- monoclinic In$_{5}$GaP$_{4}$Sb$_{2}$ in Cm, biaxially strained by +0.8% in the (001) plane: r²SCAN strain energy 1.076 meV/atom, average in-plane normal stress (+ tensile, − compressive) 0.800 GPa
- rhombohedral Ta$_{2}$V$_{3}$W in R-3m, biaxially strained by +2% in the (11-20) plane: r2SCAN+D3(BJ)-ATM strain energy 12.96 meV/atom, average in-plane normal stress (+ tensile, − compressive) 6.539 GPa
- monoclinic Mg$_{3}$Sn$_{3}$Se$_{2}$Te$_{4}$ in C2/m, ε_[001] = +3%, uniaxial: MACE-MPA-0 (machine-learned potential) strain energy 3.272 meV/atom, uniaxial tensile stress (negative in compression) 1.186 GPa
- orthorhombic In$_{2}$Al$_{2}$NAs$_{3}$ in Pmm2, ε_[001] = -2%, uniaxial: GFN1-xTB (tight binding) (remark: doubtful: it relaxed to a cell whose proportions differ from the given one's by over 8%) strain energy -13.81 meV/atom, uniaxial tensile stress (negative in compression) -0.099 GPa
- BiNbO4 in Cmc21, -1% uniaxial strain along [100]: PET-OMat-S (machine-learned potential) strain energy 1.118 meV/atom, uniaxial tensile stress (negative in compression) -2.348 GPa
- hexagonal CaCdPH in P6$_{3}$mc, biaxially strained by +2% in the (0001) plane: GGA-PBEsol strain energy 5.303 meV/atom, average in-plane normal stress (+ tensile, − compressive) 2.312 GPa
- monoclinic Cs$_{2}$Mg$_{2}$KTlTe$_{4}$ in Cm, shear strain of +3% between the [100] and [010] directions: r²SCAN strain energy 1.429 meV/atom, shear component of the stress tensor 0.361 GPa
- hexagonal Cd$_{4}$Pd$_{2}$GaAl in P-6m2, biaxially strained by +1.2% in the (0001) plane: GGA-PBEsol (remark: doubtful) strain energy 2.935 meV/atom
- trigonal GeSb$_{4}$Te$_{7}$, shear strain of +6.75% between the [11-20] and [1-100] directions: rev-vdW-DF2 strain energy 14.06 meV/atom, shear component of the stress tensor 2.085 GPa
- monoclinic SrO$_{2}$ in C2/c, shear strain of +1.5% between the [010] and [001] directions: GGA-PBEsol strain energy 0.356 meV/atom, shear component of the stress tensor 0.513 GPa
- monoclinic HgZn$_{4}$S$_{2}$Te$_{3}$ in Cm, biaxially strained by -2.25% in the (001) plane: Stillinger-Weber (force field) strain energy 9.389 meV/atom, average in-plane normal stress (+ tensile, − compressive) -2.669 GPa
- orthorhombic SrCaZnP$_{2}$ in Cmc2$_{1}$, biaxially strained by -2% in the (001) plane: GGA-PBEsol strain energy 7.094 meV/atom, average in-plane normal stress (+ tensile, − compressive) -2.487 GPa
- tetragonal Mo$_{2}$Co in I4/mcm, ε_[110] = -1.5%, uniaxial: EAM (force field) strain energy 3.711 meV/atom, uniaxial tensile stress (negative in compression) -5.530 GPa
- Ru2IrO6 in P-3m1, +1.6% biaxial strain in the (0001) plane, other dimensions held: MACE-MPA-0 (machine-learned potential) strain energy 9.875 meV/atom, average in-plane normal stress (+ tensile, − compressive) 9.608 GPa
- hexagonal Ni$_{2}$Ge in P6$_{3}$/mmc, +1.6% strain along the [11-20] axis, no transverse cell relaxation: PET-OMAD-S (machine-learned potential) strain energy 2.509 meV/atom, uniaxial tensile stress (negative in compression) 4.247 GPa
- rhombohedral Mg$_{3}$Hg$_{2}$SeTe$_{4}$ in R3m, +2% biaxial strain in (0001), no Poisson relaxation: MACE-MPA-0+D3(BJ) (machine-learned potential) strain energy 7.506 meV/atom, average in-plane normal stress (+ tensile, − compressive) 1.742 GPa
- trigonal BaZnO$_{2}$ in P3$_{1}$21, biaxially strained by -0.8% in the (10-10) plane: r²SCAN strain energy 1.030 meV/atom, average in-plane normal stress (+ tensile, − compressive) -1.019 GPa
- orthorhombic Ag$_{2}$O$_{3}$ in Fdd2, +2% biaxial strain in (100), no Poisson relaxation: MACE-MPA-0 (machine-learned potential) strain energy 4.449 meV/atom, average in-plane normal stress (+ tensile, − compressive) 2.508 GPa
- trigonal ZrAs$_{2}$O$_{6}$F$_{2}$ in P-3m1, ε_[0001] = +2.4%, uniaxial: r2SCAN+D3(BJ) (remark: doubtful: it relaxed to a cell whose proportions differ from the given one's by over 8%) strain energy -0.214 meV/atom, uniaxial tensile stress (negative in compression) 0.209 GPa
- Ce2O2S in P-3m1, +2% biaxial strain in the (0001) plane: SevenNet-l3i5 (machine-learned potential) strain energy 6.991 meV/atom, average in-plane normal stress (+ tensile, − compressive) 2.930 GPa
- B1 AlN, ε_[001] = -0.75%, uniaxial: MEAM (force field) strain energy 0.608 meV/atom, uniaxial tensile stress (negative in compression) -3.084 GPa
- triclinic HgGaBr$_{4}$ in P-1, biaxially strained by +1.5% in the (001) plane: rev-vdW-DF2 strain energy 0.670 meV/atom, average in-plane normal stress (+ tensile, − compressive) 0.307 GPa
- monoclinic SiH$_{3}$F in P2$_{1}$/c, shear strain of +2.25% between the [001] and [010] directions: r2SCAN+D3(BJ) strain energy 0.047 meV/atom, shear component of the stress tensor 0.067 GPa
- WTi3O8 in Immm, -1.2% biaxial strain in the (001) plane: GGA-PBEsol (remark: doubtful) strain energy 6.249 meV/atom, average in-plane normal stress (+ tensile, − compressive) -7.414 GPa